Calculated properties

ωB97M-V//r2SCAN+rVV10 run on hydroxylated m-HfO₂(1̄11) (2.3 terminal OH/nm², 2.3 bridging OH/nm²), reaction Hf(NMe2)4 → HfC6H18N3* + C2H6N(H)* (in which the surface's O-H bond parts, with what it took from the surface in brackets; Hf(NMe2)4 = tetrakis(dimethylamido)hafnium), 1.31 nm² of surface per supercell (remark: not checked against measurements) finished: reaction energy to the adsorbed products relative to the separated reactants (annealed surface) = -5.19 eV
HSE06-D3(BJ)//r2SCAN+rVV10 run on a-SiO₂ (4.1 OH/nm²), reaction [C2H3O2]* + Hf(MeCp)2Me(OMe) → Me* + [C2H3O2]Hf(MeCp)2(OMe) (Hf(MeCp)2Me(OMe) = methoxo(methyl)bis(methylcyclopentadienyl)hafnium) at a full inhibitor layer of acetic acid (bound by AcOH + OH* → C2H3O2* + H2O; 3.4 per nm²), less one molecule per cell,, 1.45 nm² of surface per supercell (remark: not checked against measurements; one patch of a glass that a learned potential made; the slab has a lower form) finished: reaction energy with the products still adsorbed, referenced to the separated reactants = -1.50 eV
rev-vdW-DF2//r2SCAN+rVV10 run on Cu₂O(100) with 5.6×10¹⁴ cm⁻² bridging OH (copper native oxide model), reaction Ru(EtCp)2 → C14H17Ru* + H* (by C-H scission, and then H2O leaves to the gas; Ru(EtCp)2 = bis(ethylcyclopentadienyl)ruthenium) at a full inhibitor layer of aniline (bound by aniline + OH* → C6H6N* + H2O; 4.2 per nm²), less one molecule per cell,, 1.43 nm² of surface per supercell (remark: not checked against measurements) finished: reaction energy with the products still adsorbed, referenced to the separated reactants = 0.58 eV, reaction energy to the fully separated products, referenced to the separated reactants = 1.53 eV
rev-vdW-DF2//r2SCAN+rVV10 run on Si(111) with a monolayer of H (one on each outermost Si atom), etch step (*Si)SiI3 → *SiI + SiI2(g) (SiI2 leaving), simulation box with 1.15 nm² in-plane area (remark: r2SCAN+rVV10 missed its lab check on desorption) finished: ΔE_rxn (to separated products) = 1.40 eV
optB88-vdW//r2SCAN+rVV10 run on clean Mo(110), reaction aniline → C6H6N* + H* (by C-H scission), 1.12 nm² of surface per supercell (remark: not checked against measurements) finished: reaction energy with the products still adsorbed, referenced to the separated reactants = -2.91 eV
RPBE//rev-vdW-DF2 run on the reaction BN* → B* + N* on Ru/Si-terminated CsCl-type RuSi(110) (remark: not checked against measurements; the surface itself rearranges) finished: ΔE_r (each adsorbed species calculated separately) = 1.05 eV
r2SCAN+rVV10//rev-vdW-DF2 run on the reaction N2H4* → NH2NH* + H* on Ru(0001) precovered with 1.9 (EtCp) per nm², 1.59 nm² cell (remark: not checked against measurements) finished: ΔE_r (each adsorbed species calculated separately) = -1.01 eV
r2SCAN+rVV10 run on a-Si₃N₄ slab terminated by NH₂ (4.3 nm⁻²) and NH (4.3 nm⁻²), reaction N-H* + Hf(NMe2)4 → N-Hf(NMe2)3* + HNMe2 (Hf(NMe2)4 = tetrakis(dimethylamido)hafnium) at a full inhibitor layer of butanoic acid (bound by nPrCOOH + NH2* → C4H7O2* + NH3; 4.3 per nm²), less one molecule per cell,, 1.16 nm² of surface per supercell (remark: not checked against measurements; its edge-sharing tetrahedra may be unusually reactive; one patch of a glass that a learned potential made; the slab has a lower form) finished: reaction energy with the products still adsorbed, referenced to the separated reactants = 1.06 eV